Task: estimate the r²SCAN+rVV10 result for BaGeS2 [P21/c] (at 600 K).
Answer: lattice thermal conductivity (a) 0.66 W/(m K), lattice thermal conductivity (b) 0.38 W/(m K) and lattice thermal conductivity (c) 0.65 W/(m K)

Task: estimate the DFT (r2SCAN) result for TbWB4 [Pbam, No. 55] (at 600 K).
Answer: lattice thermal conductivity (a) 15 W/(m K), lattice thermal conductivity (b) 13 W/(m K) and lattice thermal conductivity (c) 18 W/(m K)

Task: estimate the DFT (r2SCAN) result for BaSc2S4 [Cmcm, No. 63] (at 300 K).
Answer: lattice thermal conductivity 3.0 W/(m K), isotopically pure lattice thermal conductivity 3.0 W/(m K), lattice thermal conductivity in 100 nm grains 2.2 W/(m K), lattice thermal diffusivity 1.8 mm²/s, isochoric heat capacity 1.67 MJ/(m³ K) and heat capacity weighted anharmonic linewidth percent of frequency 2.0

Task: estimate the DFT (r2SCAN) result for SnSi2O6 [C2/c, No. 15] (at 300 K).
Answer: lattice thermal conductivity (a) 11 W/(m K), lattice thermal conductivity (b) 12 W/(m K) and lattice thermal conductivity (c) 16 W/(m K)

Q: What does DFT (r2SCAN) give for Cs3Al2F9 [P6_3/mmc, No. 194] (at 300 K)?
A: The lattice thermal conductivity is 0.89 W/(m K), the isotopically pure lattice thermal conductivity is 0.89 W/(m K), the lattice thermal conductivity in 100 nm grains is 0.78 W/(m K), the lattice thermal diffusivity is 0.45 mm²/s, the isochoric heat capacity is 1.97 MJ/(m³ K) and the heat capacity weighted anharmonic linewidth percent of frequency is 6.1.

Task: estimate the r²SCAN+U result for CoAuO2 [R-3m, No. 166] (at 300 K).
Answer: lattice thermal conductivity (a) 86 W/(m K), lattice thermal conductivity (b) 86 W/(m K) and lattice thermal conductivity (c) 47 W/(m K)

Task: estimate the DFT (r2SCAN) result for ordered Ba0.5Ca0.5O [Pnma, No. 62] (at 300 K).
Answer: lattice thermal conductivity (a) 3.1 W/(m K), lattice thermal conductivity (b) 4.6 W/(m K) and lattice thermal conductivity (c) 3.3 W/(m K)

Task: estimate the DFT (r2SCAN) result for RbYS4 [P4/nbm, No. 125] (at 300 K).
Answer: lattice thermal conductivity 3.0 W/(m K), isotopically pure lattice thermal conductivity 3.0 W/(m K), lattice thermal conductivity in 100 nm grains 2.3 W/(m K), lattice thermal diffusivity 1.9 mm²/s, isochoric heat capacity 1.55 MJ/(m³ K) and heat capacity weighted anharmonic linewidth percent of frequency 2.1

Q: What does r²SCAN+U give for ZnCoF4 [P21/c] (at 300 K)?
A: The lattice thermal conductivity is 7.7 W/(m K), the isotopically pure lattice thermal conductivity is 7.8 W/(m K), the lattice thermal conductivity in 100 nm grains is 6.1 W/(m K), the lattice thermal diffusivity is 2.5 mm²/s, the isochoric heat capacity is 3.07 MJ/(m³ K) and the heat capacity weighted anharmonic linewidth percent of frequency is 2.8.

Task: estimate the DFT (r2SCAN) result for CaRuO4 [Pbcn, No. 60] (at 300 K).
Answer: lattice thermal conductivity 2.5 W/(m K), isotopically pure lattice thermal conductivity 2.5 W/(m K), lattice thermal conductivity in 100 nm grains 2.2 W/(m K), lattice thermal diffusivity 1.0 mm²/s, isochoric heat capacity 2.41 MJ/(m³ K) and heat capacity weighted anharmonic linewidth percent of frequency 3.5

Task: estimate the r²SCAN+rVV10 result for rhombohedral BN (at 300 K).
Answer: lattice thermal conductivity 210 W/(m K), isotopically pure lattice thermal conductivity 270 W/(m K), lattice thermal conductivity in 100 nm grains 110 W/(m K), lattice thermal diffusivity 120 mm²/s, isochoric heat capacity 1.85 MJ/(m³ K) and heat capacity weighted anharmonic linewidth percent of frequency 0.43
As measured, BN (phase not stated) has a thermal conductivity of 60 W/(m K) (ceramic, 298 to 373 K).

Q: What does r²SCAN+rVV10 give for AgCdAlTe3 [Cm, No. 8] (at 300 K)?
A: The lattice thermal conductivity is 1.7 W/(m K), the isotopically pure lattice thermal conductivity is 1.8 W/(m K), the lattice thermal conductivity in 100 nm grains is 1.1 W/(m K), the lattice thermal diffusivity is 1.4 mm²/s, the isochoric heat capacity is 1.25 MJ/(m³ K) and the heat capacity weighted anharmonic linewidth percent of frequency is 3.3.

Q: What does DFT (r2SCAN) give for BaSrTa2O7 [Immm, No. 71] (at 600 K)?
A: The lattice thermal conductivity is 2.5 W/(m K), the isotopically pure lattice thermal conductivity is 2.5 W/(m K), the lattice thermal conductivity in 100 nm grains is 2.2 W/(m K), the lattice thermal diffusivity is 0.93 mm²/s, the isochoric heat capacity is 2.68 MJ/(m³ K) and the heat capacity weighted anharmonic linewidth percent of frequency is 5.9.

Task: estimate the DFT (r2SCAN) result for Al(SeO4)F [C2/c] (at 300 K).
Answer: lattice thermal conductivity (a) 5.9 W/(m K), lattice thermal conductivity (b) 6.3 W/(m K) and lattice thermal conductivity (c) 6.6 W/(m K)

Task: estimate the r²SCAN+rVV10 result for ZnInAsSe [R3m, No. 160] (at 300 K).
Answer: lattice thermal conductivity (a) 9.9 W/(m K), lattice thermal conductivity (b) 9.9 W/(m K) and lattice thermal conductivity (c) 11 W/(m K)

Q: What does DFT (r2SCAN) give for K2ZnSi2O6 [C222_1, No. 20] (at 300 K)?
A: The lattice thermal conductivity (a) is 1.1 W/(m K), the lattice thermal conductivity (b) is 1.3 W/(m K) and the lattice thermal conductivity (c) is 1.9 W/(m K).